WC predicts that VGaF6 [P-1] has a calculated bandgap energy of 0.20 eV.
DFT-PBEsol predicts that a (010) film of Mg3In2Ga (~14 Å thick ({110} of the parent tetragonal lattice), outermost Ga replaced by Al) has an average nearest-neighbour interatomic distance of 3.019 Å, a height difference Δz between the highest and lowest atoms of 11.64 Å and a substituent–host nearest-neighbor distance in the film of 2.999 Å.
DFT-PBEsol predicts that a (110) film of YAuCuIn (around 10 angstroms thick, outermost gold swapped out for platinum) has an average nearest-neighbour interatomic distance of 2.770 Å, a height difference Δz between the highest and lowest atoms of 7.960 Å and a substituent–host nearest-neighbor distance in the film of 2.710 Å.
DFT-HSE06 gives the (100) surface of IrSn4 [P4/nbm] (6.3 Å film) (remark: doubtful: it includes the strain energy of another functional's geometry) a surface formation energy of 0.67 J/m².
B1WC predicts that P substituting for Se (site 2 of 3) in Ba2GeSe4 [P21/m] (1 in 16) has a calculated maximum gap around the Fermi energy of 1.578 eV, a calculated HOMO-LUMO gap of 1.578 eV, a net spin magnetic moment per cell of 1 Bohr magnetons and a max. atomic spin moment ms of 0.317 Bohr magnetons.
GW (G0W0@r2SCAN) predicts that Sr3ScRhO6 [R-3c] has a calculated maximum gap around the Fermi energy of 4.263 eV and a calculated HOMO-LUMO gap of 4.263 eV.
DFT-PBEsol gives a (010) film of W2Ga2Al7 (about 12 Å thick, orientation given in the ordered crystal's axes, with lead in place of the outermost gallium) an average nearest-neighbour interatomic distance of 2.622 Å, a height difference Δz between the highest and lowest atoms of 12.82 Å and a substituent–host nearest-neighbor distance in the film of 3.031 Å.
rev-vdW-DF2 predicts that a neutral v_P center (site 5 of 7) in ordered Ga0.75Al0.25P0.875Sb0.125 [P1] (simulation box of 32 atoms) has a calculated HOMO-LUMO gap of 0.000 eV.